Formula, Case, Theory, Remark, Result
"amorphous mixed oxide of indium, gallium and zinc in the atomic proportions 5:1:3", "O atom (bonded to 1 In and 2 Zn; to 1 In and 3 Zn without the defect; 2.75 Å from the defect) at interstitial H (charge -1; as H on metal; nearest metals Zn at 1.7 Å, In at 1.8 Å, Zn at 2.6 Å, Zn at 3.1 Å and Ga at 3.2 Å)", r²SCAN, "not checked against measurements; a learned potential made the glass; usually not the lowest form at this charge; without the cell's charged background, about 0.2 eV higher per unit of positive charge; with the core hole its sign may differ", initial-state O 1s core-level shift (CLS) from the mean O binding energy in the defect-free film -0.21 eV; defect-induced initial-state shift in the O 1s binding energy of the same atom -0.11 eV
"atomic O adsorbed on bare NiSi(010), in the setting Pnma, whose b is the shortest axis", coverage 0.89 per nm², vdW-DF2, "may include a relaxation of the slab itself; the thin slab distorts; the surface is metastable, as it has a lower form; a bond of the surface opens", shortest O-Si bond length between adsorbate and surface 1.72 Å
interstitial Al in amorphous CaMgSi₂O₆, "defect charge 0, ensemble average over cells", r²SCAN, not checked against measurements; a learned potential made the glass; charge or spin leaves the guest in some cells; a lower path may be missing, barrier to diffuse 10 Å from its lowest-energy site 3.88 eV
low-k organosilicate glass (SiCOH) with a 1:3 CH3:Si ratio (Si₃₀C₁₀O₅₅H₃₀ supercell), "one Cl2 molecule, most favorable site in one cell, center to nearest glass atom 2.61 Å before insertion, shortest contact after insertion 2.73 Å for Cl–H, no thermal motion", r2SCAN+rVV10, the glass is a bond-switching model, highest harmonic eigenfrequency of the guest with the glass immobilised 540 cm⁻¹; 2nd highest harmonic normal-mode frequency of the gas species with the glass network fixed 100 cm⁻¹; 3rd highest guest harmonic frequency in the frozen-host approximation 90 cm⁻¹; harmonic wavenumber ν̃ of the 4th highest guest mode in a rigid glass matrix 70 cm⁻¹; harmonic wavenumber ν̃ of the 5th highest guest mode in a rigid glass matrix 60 cm⁻¹; harmonic wavenumber ν̃ of the 6th highest guest mode in a rigid glass matrix 50 cm⁻¹
the third transition state in the aqueous cleavage of the Si-N bond of Si(NH2)2-NH in the ring Si(NH2)2NH(SiH2NH)2 (a cluster model of silicon nitride) by water, "3 further explicit waters, in pure water, associative path; at this point: Si-N breaks and H transfer", B3LYP-D4/C-PCM, -, r(Si–N_leaving) 2.059 Å; magnitude of the unstable-mode frequency 305 cm⁻¹
amorphous Al₂O₃ with 7.2 OH per 100 Å² of surface, "reaction O-[C3H9Si]* + MoO2Cl2 → O-MoOCl2(O[C3H9Si])* at a full inhibitor layer of hexamethyldisilazane (bound by SiMe3(NHSiMe3) + H* → SiC3H9* + SiC3H11N; 2.7 per nm²), slab cell with a surface area of 1.11 nm²", ωB97M-V//r2SCAN+rVV10, not checked against measurements; one patch of a glass that a learned potential made; the slab has a lower form, ΔETS (vs. separated reactants) 0.86 eV; barrier height measured from the adsorbed state 1.48 eV; adsorbed-product state energy with respect to the isolated reactants -0.47 eV
gas-phase dissociative electron attachment e⁻ + InCl(OMe) → In(OMe) + Cl⁻, -, PBE0-D3(BJ)//ωB97X-D3(BJ), not checked against measurements, thermochemical threshold at 0 K -1.44 eV
adsorbate-free W(110) surface, "ordered monolayer of the amine C18H39N (R-NH2 → RNH2*, R = octadecyl), 3.54 molecules/nm², 1 per cell", rev-vdW-DF2, this kind of calculation missed its lab check; such changes were mostly too negative, work function change upon coating -2.60 eV
pristine C54-TiSi₂(001), "tetrakis(dimethylamido)hafnium adsorbed on a full inhibitor layer of trimethoxy(propyl)silane (bound by Si(nPr)(OMe)3 → SiC5H13O2* + CH3O*; 1.3 per nm²), less one molecule per cell,, slab cell with a surface area of 1.57 nm²", rev-vdW-DF2//r2SCAN+rVV10, not checked against measurements; the slab has a lower form, "adsorption energy for molecular (undissociated) adsorption, negative if favourable -3.20 eV"
w-aluminium nitride, "lithium dopant on an aluminum site paired with a carbon dopant on a nitrogen site (Li_Al–C_N), minimum-energy configuration at every charge state", r²SCAN, not checked against measurements, (-1/-2) charge transition level above the VBM 1.76 eV; pressure derivative of the (-1/-2) level position above the valence-band maximum 8 meV/GPa; rate of change with pressure of EC − ET for the (-1/-2) level 34 meV/GPa
H-covered GaP(001)-2×2, "reaction CH3(g) + H* → CH4(g) (abstraction by a radical) at a surface P atom, one H on each dimer, 1.18 nm² cell", RPBE//r2SCAN+rVV10, r2SCAN+rVV10 missed its lab check on barriers; no saddle was found, overall energy barrier including desorption (largest rise from any state to a later one) 0.01 eV
CCHC(C)CHO* → CCHC(C)CO* + H* on Ru(101̄1), -, RPBE//rev-vdW-DF2, not checked against measurements, reaction energy with each species adsorbed separately 0.06 eV